Task: estimate the r²SCAN result for Cu3VO4 (I-42m, #121).
Answer: mean optical dielectric constant 10.04

Task: estimate the r2SCAN+rVV10 and r2SCAN result for KNdSiS4 (P2_1, #4).
Answer: mean optical dielectric constant 4.40

Q: What does r2SCAN+rVV10 and r2SCAN give for Sb2Se3 (Fdd2, #43)?
A: The mean optical dielectric constant is 24.50.
As measured, Sb2Se3 (Pnma) has an electronic permittivity of 13.7 (in the basal plane).

Task: estimate the r2SCAN+rVV10 and r2SCAN result for TiS3 (Cmcm, #63).
Answer: mean optical dielectric constant 9.56

Q: What does r²SCAN give for BiF3 (P-3c1, #165)?
A: The mean optical dielectric constant is 3.63.